Task: estimate the r2SCAN result for cubic ScNi₂In in No. 225.
Answer: ħω_p 5.4 eV, RMS Fermi speed 0.53 ×10⁶ m/s, ħω_ln 13 meV, ħω̄_2 16 meV, Eliashberg function moment 2∫ω α²F(ω) dω 83 meV² and phonon energy at 50% of the integrated e-ph coupling strength λ 14 meV

Task: estimate the r²SCAN and r²SCAN+rVV10 result for rhombohedral BiInSe₃ in No. 160.
Answer: highest linear electro-optical (Pockels) coefficient 6.11 pm/V, maximum n³r 186 pm/V and highest n³r normalized by the relative permittivity in the field direction 14.6 pm/V

Task: estimate the r2SCAN result for TiW7 in Im-3m.
Answer: cell volume per atom 15.8 Å³/atom

Q: What does r2SCAN give for trigonal Ca₉O₂F₁₄ in No. 147?
A: The 1D u_rms(Ca) at 0 K is 0.047 Å, the 1D u_rms(O) at 0 K is 0.055 Å and the 1D u_rms(F) at 0 K is 0.064 Å.

Task: estimate the r2SCAN result for the Zr 3d core level of BaZr4(PO4)6 in R-3 (reference: zirconium, in space group 194).
Answer: core-level binding energy referenced to the VBM 180.32 eV, BE shift 1.52 eV, initial-state core-level shift -1.16 eV and screening contribution to the core-level shift 2.68 eV

Task: estimate the r²SCAN+rVV10 result for monoclinic SrSnS₂ in No. 14.
Answer: average second-order on-site IFC of Sr atoms 72 N/m, average second-order on-site IFC of Sn atoms 102 N/m and average second-order on-site IFC of S atoms 88 N/m

Task: estimate the r2SCAN result for orthorhombic Ba₂CaPd₃O₆ in No. 69.
Answer: RMS atomic displacement (Ba, a axis, 298 K) 0.169 Å, u_rms(Ba) along b at 298 K 0.109 Å, u_rms of Ba along c at 298 K 0.128 Å, RMS atomic displacement (Ca, a axis, 298 K) 0.085 Å, u_rms(Ca) along b at 298 K 0.112 Å and u_rms of Ca along c at 298 K 0.085 Å

Task: estimate the r²SCAN+U result for orthorhombic Cr₂ZrSbO₈ in No. 65 (remark: has imaginary modes; without LO-TO splitting).
Answer: highest Γ-point phonon frequency 783 1/cm

Task: estimate the r²SCAN + spin-orbit coupling result for free carriers (electrons) in trigonal Ge₂As₂Se₅ in No. 164 (remark: The undoped crystal's own electrons and holes change the coefficient by 10 μV/K or more up to 10¹⁸ per cm³ at 600 K and up to 10¹⁹ at 900 K, and the second set's often at heavier doping and lower temperature too. Those values hang on the gap, and on giving electrons and holes the same relaxation time. r2SCAN usually makes a gap too narrow. HSE06 gives these bands a gap of 0.70 eV).
Answer: maximum power factor divided by relaxation time at 300 K with a Seebeck coefficient magnitude of at least 100 μV/K 13 ×10¹⁰ W/(m K² s)

Task: estimate the r2SCAN result for orthorhombic Ca₃PbH₂ in No. 63 (at 600 K).
Answer: lattice thermal conductivity along the a axis 1.0 W m⁻¹ K⁻¹, lattice thermal conductivity κl in the b direction 0.88 W m⁻¹ K⁻¹ and lattice thermal conductivity κl in the c direction 1.5 W m⁻¹ K⁻¹

Q: What does r2SCAN give for La2Bi2Ti3O12 in Fmm2 (remark: signs depend on the cell's orientation)?
A: The second-order non-linear optical coefficient d33 is -3.09 pm/V, the second-order non-linear optical coefficient d31 is -2.54 pm/V and the second-order non-linear optical coefficient d32 is 0.76 pm/V.

Q: What does r2SCAN give for CaBiRuO6 in P-31c (at 300 K)?
A: The frequency at which the normalised accumulated lattice thermal conductivity reaches 50% is 54 1/cm and the frequency at which the normalised accumulated lattice thermal conductivity reaches 90% is 141 1/cm.